Calculated properties

rev-vdW-DF2 predicts that the band of the rock of CH3 bonded to Ga (2 modes per cell) at the reacting site after the step O-GaMe2* + H2O → O-GaMe(OH)* + CH4 (earlier: GaMe3 binds at O-H and loses Me as CH4) on amorphous InGaZnO4 with a surface OH density of 6.9 nm⁻² (1.2 nm² surface cell) (remark: not checked against measurements; one small patch, and a learned potential made the glass; the product may have lower forms) has a per-cell infrared absorption intensity for light polarized normal to the surface of 22 km/mol.